| compound | case | method | remark | result |
|---|---|---|---|---|
| non-crystalline Si₃N₄ with 4.3 surface NH₂ and 4.3 surface NH per square nanometer | reaction [C5H7O2]* + Ru(PhEt)(Et-chd) → [C5H7O2]Ru(PhEt)* + Et-chd (Ru(PhEt)(Et-chd) = (1-ethyl-1,4-cyclohexadiene)(ethylbenzene)ruthenium) at a full inhibitor layer of acetylacetone (enol) (bound by Hacac + NH2* → C5H7O2* + NH3; 3.4 per nm²), 1.16 nm² cell, gas at 10 Pa | transition-state theory on r2SCAN+rVV10 | not checked against measurements; from a constrained structure, not a true saddle; its edge-sharing tetrahedra may be unusually reactive; one patch of a glass that a learned potential made; the products lie above the transition state; the slab has a lower form; with estimated vibrations | log10 of the reaction probability at 250 °C -24.6 |
| amorphous Ta₂O₅ film surface with an areal OH density of 4.7/nm² | reaction [C4H9S]* + MoCl5 → Cl* + [C4H9S]MoCl4 at a full inhibitor layer of butanethiol (bound by BuSH + OH* → C4H9S* + H2O; 3.1 per nm²), 1.27 nm² cell, gas at 10 Pa | transition-state theory on optB88-vdW//r2SCAN+rVV10 | not checked against measurements; a higher saddle may lie on the way; from a constrained structure, not a true saddle; one patch of a glass that a learned potential made; other bonds change too; the products lie above the transition state; the slab has a lower form; with estimated vibrations | log10 of the reaction probability at 400 °C 0.0 |
| clean (100) surface of TiN | reaction MoOCl4 → MoOCl3* + Cl* at a full inhibitor layer of butylphosphonic acid (bound by BuPO3H2 → PC4H10O3* + ½ H2; 5.6 per nm²), 1.78 nm² cell, gas at 10 Pa | transition-state theory on optB88-vdW//r2SCAN+rVV10 | not checked against measurements; a surface atom is drawn up, over an unknown barrier; each molecule is taken to wait as the bound ion; from a constrained structure, not a true saddle; its electronic state is in doubt; with estimated vibrations | log10 of the reaction probability at 400 °C -42.6 |
| gas-phase silylation reaction SiH₂I₂ + Si₂H₆ → SiH₃SiHI₂ + SiH₄ | - | transition-state theory with Eckart tunneling on ωB97M-V//ωB97X-D3(BJ) | not checked against measurements | log10(k∞/k_coll) at 100 °C -39.9; log10(k∞/k_coll) at 200 °C -32.6; log10(k∞/k_coll) at 300 °C -27.9; log10(k∞/k_coll) at 400 °C -24.5 |
| AlN(0001), with NH2 on three in four of the top Al atoms and NH3 on the rest | reaction N-H* + Ru(acac)2(CO)2 → N-Ru(acac)(CO)2* + Hacac (Ru(acac)2(CO)2 = bis(acetylacetonato)dicarbonylruthenium), 1.00 nm² cell, gas at 10 Pa | transition-state theory on optB88-vdW//r2SCAN+rVV10 | r2SCAN+rVV10 missed its lab check on sticking probabilities; a higher saddle may lie on the way; no saddle was found; the polar slab has an unscreened field | log10 of the reaction probability at 250 °C -9.9 |
| clean (110) facet of Mo | reaction [C4H9O3P]H* + MoCl5 → [C4H9O3P]MoCl4* + HCl at a full inhibitor layer of butylphosphonic acid (bound by BuPO3H2 → PC4H10O3* + ½ H2; 5.9 per nm²), 1.54 nm² cell, gas at 10 Pa | transition-state theory on rev-vdW-DF2//r2SCAN+rVV10 | not checked against measurements; each molecule is taken to wait as the bound ion; from a constrained structure, not a true saddle; with estimated vibrations | log10 of the reaction probability at 400 °C -33.8 |
| bare W(110) | reaction [C2H5O]* + MoCl5 → Cl* + [C2H5O]MoCl4 at a full inhibitor layer of ethanol (bound by EtOH → C2H5O* + ½ H2; 6.7 per nm²), 1.48 nm² cell, gas at 10 Pa | transition-state theory on optB88-vdW//r2SCAN+rVV10 | not checked against measurements; a lower path may exist; each molecule is taken to wait as the bound ion; from a constrained structure, not a true saddle; with estimated vibrations | log10 of the reaction probability at 400 °C -5.4 |
| bare amorphous HfO2 | reaction [C2H6N]* + HfCl4 → Cl* + [C2H6N]HfCl3* at a full inhibitor layer of (dimethylamino)trimethylsilane (bound by SiMe3(NMe2) → SiC3H9* + C2H6N*; 0.8 per nm²), 1.19 nm² cell, gas at 10 Pa | transition-state theory on ωB97M-V//r2SCAN+rVV10 | not checked against measurements; a higher saddle may lie on the way; an upper limit; one patch of a glass that a learned potential made; with estimated vibrations | log10 of the reaction probability at 250 °C 0.0 |
| gas-phase silylation reaction Zn(C₂H₅)₂ + Si₂H₆ → Zn(C₂H₅)(SiH₃) + SiH₃CH₂CH₃ | - | transition-state theory with Eckart tunneling on ωB97M-V//ωB97X-D3(BJ) | not checked against measurements | log10(k∞/k_coll) at 100 °C -24.9; log10(k∞/k_coll) at 200 °C -20.9; log10(k∞/k_coll) at 300 °C -18.2; log10(k∞/k_coll) at 400 °C -16.3 |
| gas-phase oxidative addition of Si₂H₆ to Co(CH₂CHCH₂)(CO)₂ to form Co(CH₂CHCH₂)(SiH₃)₂(CO)₂ | - | transition-state theory with Eckart tunneling on ωB97M-V//ωB97X-D3(BJ) | this method missed its lab check on rates; may be far slower at low pressure | log10(k∞/k_coll) at 100 °C -9.9; log10(k∞/k_coll) at 200 °C -9.0; log10(k∞/k_coll) at 300 °C -8.3; log10(k∞/k_coll) at 400 °C -7.9 |
| bare Ru(0001) | reaction [C4H10O3P]H* + MoCl5 → [C4H10O3P]MoCl4* + HCl at a full inhibitor layer of butylphosphonic acid (bound by BuPO3H2 → PC4H10O3* + ½ H2; 5.7 per nm²), 1.57 nm² cell, gas at 10 Pa | transition-state theory on r2SCAN+rVV10 | not checked against measurements; each molecule is taken to wait as the bound ion; from a constrained structure, not a true saddle; the reference layer relaxed to a lower form; with estimated vibrations | log10 of the reaction probability at 400 °C -24.1 |
| gas-phase reaction SiCl(CH3)3 + cyclo[OSiH2OSiH2OSiH2OSiH2] → Si(CH3)3(OSiH2OSiH2OSiH2OSiH2Cl) | second reactant: a molecular model of a siloxane ring of four Si; surface modeled: silica | transition-state theory with Eckart tunneling on ωB97M-V//ωB97X-D3(BJ) | not checked against measurements | log10(k∞/k_coll) at 100 °C -25.5; log10(k∞/k_coll) at 200 °C -21.5; log10(k∞/k_coll) at 300 °C -18.9; log10(k∞/k_coll) at 400 °C -17.0 |